Calculated properties

CaPtAuAl2 (P4/nmm), (100) surface, 8.6 Å film by GGA-PBEsol (remark: doubtful) -> density of states within about 0.2 eV of the Fermi level 0.599 states/eV per atom
WTiO4 (I41md), (110) surface, 11.9 Å film by GGA-PBEsol -> surface energy 1.08 J/m²
SrO₃ (Aea2, no. 41) by HSE06 hybrid DFT -> theoretical smallest direct gap 4.537 eV
Al₂RbKAs₂O (P1̄, no. 2) by r2SCAN meta-GGA -> formation energy -1.33 eV per atom
Sn₄TiS₅Se₅, neutral Se vacancy (site 1 of 5) in a sheet, simulation box of 30 atoms by HSE06 hybrid DFT -> ionization energy 5.99 eV
Al₆GaP₄As₃ (Imm2, no. 44), neutral antisite As on the Al sublattice (next to 1 As and 3 P), pure-element reservoirs, 28-atom supercell by DFT-LDA (remark: doubtful: it includes the strain energy of another functional's geometry) -> formation energy 2.56 eV
RhIrBaP₂ (I4̄m2, no. 119), neutral antisite Ir on the Rh sublattice, pure-element reservoirs, 25-atom supercell by GGA-PBEsol -> formation energy 0.38 eV
Sn₄Cu₂Ni(0001) (R3̄m, no. 166), t_film = 8.8 Å by HSE12s (remark: doubtful: it includes the strain energy of another functional's geometry) -> surface energy 0.82 J/m²
Mg3Pt3In2 (P63/mcm), neutral B interstitial, 32-atom cell by GGA-PBEsol -> density of states within about 0.4 eV of the Fermi level 0.341 states/eV per atom
ZnBeSe₂ (P4̄m2, no. 115), neutral Zn vacancy, simulation box of 32 atoms by GGA-PBEsol (remark: doubtful: the moment doesn't fit the electron count, so bands are partly filled on this k-mesh) -> net spin moment of the cell 0.951 μB, largest spin moment on one atom 0.099 μB
ZrHfN (P3m1, no. 156), substitutional F on the N site, 1/9 substitution by r2SCAN meta-GGA -> density of states within about 0.4 eV of the Fermi level 0.614 states/eV per atom
ordered Mg₀.₄Zn₀.₆Se (I4̄m2, no. 119) by HISS -> theoretical band gap 3.18 eV
Al₅Mo (C2/c, no. 15) by r2SCAN-L -> density of states within about 0.4 eV of the Fermi level 0.268 states/eV per atom
VKCl₆(110) (F4̄3m, no. 216), t_film = 17.0 Å by HISS -> theoretical smallest direct gap 2.446 eV
Ga6Al2N5As3 (P1), neutral Al vacancy (next to 2 N), 32-atom cell, from the pure elements by GGA-PBEsol (remark: doubtful: it relaxed to a cell whose proportions differ from the given one's by over 8%) -> formation energy 2.32 eV
FeHfB₄(010) (Cmmm, no. 65), t_film = 9.0 Å by WC -> work function 4.51 eV